Calculated properties

Compound & Space group & Case & Theory & Remark & Result \\
\hline
H-passivated Si(001)-2×1, except at the reaction site, with a single Ge atom in the closest non-bonded top-layer site of the same type & - & reaction Cl* + H* → HCl(g) (recombinative desorption) at the two atoms of one dimer (Si-Cl and Si-H), cell cross-section 2.36 nm² parallel to the surface & HSE06-D3(BJ)//r²SCAN+rVV10 with a ωB97M-V cluster correction & not checked against measurements & ΔE to the non-interacting products (reaction energy) 3.12 eV \\
one Cl atom replacing one O atom in amorphous In-Ga-Zn oxide (In:Ga:Zn atomic ratio 5:1:6) & - & site: O, original bonds: O–Zn 1.90 Å, O–Zn 1.93 Å, O–In 2.09 Å & HISS & a learned potential made the glass; not checked against measurements; one site in one model; includes a lasting rearrangement of the glass & energy of reaction of ½Cl2 with the oxygen vacancy of charge 0 to give a filled site of charge +1 (Fermi level at the bottom of the conduction band, negative if energetically favourable) -2.17 eV; energy of reaction of ½Cl2 with the oxygen vacancy of charge +2 to give a filled site of charge +1 (Fermi level at the bottom of the conduction band, negative if energetically favourable) -2.45 eV \\
amorphous In-Ga oxide (In:Ga = 3:1) & - & In atom (bonded to 5 O at 2.04 to 2.35 Å), defect-free, quenched sample 3 & r²SCAN with semicore states & such values missed their lab check, which had only other elements; a learned potential made the glass; the sign means little, as η is near 1 & ¹¹⁵In nuclear quadrupole coupling constant (C_Q) 279 MHz \\
2H-MoS2 & P63/mmc & C on S's site, 2H polytype, at the measured lattice, charge 0, C3v symmetry, local vibrational mode: the 2nd highest of 2 & r²SCAN & - & proportion of the vibrational mode's kinetic energy localised on the carbon of the defect 0.84; higher of the kinetic energy distribution (KED) fractions for the 2 molybdenum atoms 2.02 Å from the defect's carbon 0.05; squared amplitude of the normalised mass-weighted eigenvector on a Mo atom 2.02 Å from the defect C, smaller of 2 such values 0.04; kinetic energy fraction of the mode localized on a Mo neighbor at 2.01 Å from the defect C 0.04; angle of the mode eigenvector to the crystallographic c axis at the defect's carbon atom 7 deg \\